Crystal & System & Theory & Remark & Log10 of the rate of crossing the barrier in s⁻¹ (from the gas at 1 Torr, per free site, 400 °C) & Log10 of the rate constant of crossing the barrier in s⁻¹ (from the adsorbed state, 100 °C) & Log10 of the rate constant of crossing the barrier in s⁻¹ (from the adsorbed state, 200 °C) & Log10 of the rate constant of crossing the barrier in s⁻¹ (from the adsorbed state, 300 °C) & Log10 of the rate constant of crossing the barrier in s⁻¹ (from the adsorbed state, 400 °C) \\
\hline
(101) surface of α-cristobalite SiO2 with 4.9 Q³ silanols per nm² & reaction Zr-O-H* + TiCl4 → Zr-O-TiCl3* + HCl (next cycle's ligand exchange; following O-H* + ZrCl4 → O-ZrCl3* + HCl and then O-ZrCl3* + H2O → O-ZrCl2(OH)* + HCl and then O-ZrCl2(OH)* + H2O → O-ZrCl(OH)2* + HCl and then O-ZrCl(OH)2* + H2O → O-Zr(OH)3* + HCl; the grafted Zr is bonded to one O and one OH of the surface), in-plane supercell area of 1.63 nm² & transition-state theory on r2SCAN+rVV10 & this method missed its lab check on barriers; other bonds change too; the products lie above the transition state & 4.2 & -1.0 & 1.9 & 3.7 & 5.0 \\